Calculated properties

[PBEsol on HSE06 geometries] alpha-quartz SiO2 (space group P3221), Ga on Si's site next to N on O's site, charge +1, spin 1/2, about C1 symmetry, nucleus: Si with 4 O at 1.58 to 1.73 Å, 2.83 Å from the atom with the most spin: net spin on the atom (in its Voronoi cell) = 0.006 electrons
[r2SCAN on HSE06 geometries] diamond cubic Si (space group Fd-3m), Zn_Si–Ge_Si complex, charge +1, spin 3/2, about C3v symmetry, nucleus: Si with 4 Si at 2.36 Å, 6.01 Å from the atom with the most spin, mean of 3 alike (remark: the ground state is unsure; probably depends on the cell's size; sensitive to the k-mesh): net spin on the atom (in its Voronoi cell) = 0.034 electrons
[DFT-HSE06] alpha-Al2O3 (space group R-3c), La on Al's site, charge +2, spin 1, about C1 symmetry, nucleus: Al with 6 O at 1.84 to 1.98 Å, 1.88 Å from the atom with the most spin: net spin on the atom (in its Voronoi cell) = -0.005 electrons, net s spin on the atom (in its PAW sphere) = -0.002 electrons, net p spin on the atom (in its PAW sphere) = -0.003 electrons, net d spin on the atom (in its PAW sphere) = -0.001 electrons
[r2SCAN on HSE06 geometries] cubic In2O3, Sc_In, charge +1, spin 1/2, on the In site with 6 O at a mean 2.19 Å, about C1 symmetry, nucleus: Sc with 6 O at 2.06 to 2.21 Å, part of the defect, 2.19 Å from the atom with the most spin: net spin on the atom (in its Voronoi cell) = -0.012 electrons
[r2SCAN on HSE06 geometries] 4H-CSi, O_C–N_C complex, 4H polytype, charge 0, spin 1/2, on the hexagonal site of C and the quasi-cubic site of C, about Cs symmetry, nucleus: Si with 3 C at 1.86 to 2.00 Å and 1 Si at 2.47 Å, 2.47 Å from the atom with the most spin (remark: this charge is never the stable one): net spin on the atom (in its Voronoi cell) = 0.012 electrons
[PBEsol on HSE06 geometries] Si2N2O (space group Cmc21), vacancy of O, charge +1, spin 1/2, about Cs symmetry, nucleus: Si with 1 O at 1.62 Å and 3 N at 1.71 to 1.75 Å, 3.0 Å from the atom with the most spin, mean of 2 alike (remark: this charge is never the stable one): net spin on the atom (in its Voronoi cell) = 0.005 electrons
[DD-PBE0 on HSE06 geometries] HfO2 (space group Pca21), vacancy of O, charge -1, spin 1/2, on the O site with 4 Hf at a mean 2.18 Å, about C1 symmetry, nucleus: Hf with 7 O at 2.03 to 2.26 Å, 5.86 Å from the atom with the most spin (remark: the electron may be partly the host's own): net spin on the atom (in its Voronoi cell) = 0.004 electrons
[DD-PBE0 on HSE06 geometries] zinc-blende AsGa (space group F-43m), N_i, charge 0, spin 1/2, about C2v symmetry, nucleus: Ga with 4 As at 2.46 to 2.49 Å, 6.28 Å from the atom with the most spin, mean of 2 alike: net spin on the atom (in its Voronoi cell) = 0.008 electrons
[PBEsol on HSE06 geometries] periclase (MgO), C_O, charge +3, spin 1/2, about Cs symmetry, nucleus: Mg with 5 O at 1.96 to 2.15 Å and 1 C at 2.19 Å, 2.19 Å from the atom with the most spin, mean of 2 alike (remark: this charge is never the stable one): net spin on the atom (in its Voronoi cell) = 0.014 electrons
[DD-PBE0 on HSE06 geometries] HfZrO4 (space group Pc), Ti on Hf's site, polar orthorhombic phase, Hf and Zr in alternate (001) planes, charge -2, spin 1, about C1 symmetry, nucleus: Zr with 7 O at 2.05 to 2.34 Å, 3.38 Å from the atom with the most spin: net spin on the atom (in its Voronoi cell) = 0.019 electrons
[DFT-HSE06] zinc-blende Si0.5Ge0.5, Si_i, an ordered alloy, charge +1, spin 1/2, about C1 symmetry, nucleus: Ge with 5 Si at 2.39 to 2.76 Å and 2 Ge at 2.49 to 2.77 Å, part of the defect, 2.39 Å from the atom with the most spin (remark: this charge is never the stable one; sensitive to the k-mesh): net spin on the atom (in its Voronoi cell) = 0.065 electrons, net p spin on the atom (in its PAW sphere) = 0.044 electrons, net d spin on the atom (in its PAW sphere) = 0.005 electrons
[DFT-HSE06] β-N4Si3, Mg_Si, charge 0, spin 1, about Cs symmetry, nucleus: Si with 4 N at 1.65 to 1.77 Å, 3.56 Å from the atom with the most spin, mean of 2 alike: net spin on the atom (in its Voronoi cell) = 0.001 electrons, net s spin on the atom (in its PAW sphere) = -0.001 electrons, net p spin on the atom (in its PAW sphere) = -0.001 electrons, net d spin on the atom (in its PAW sphere) = 0.001 electrons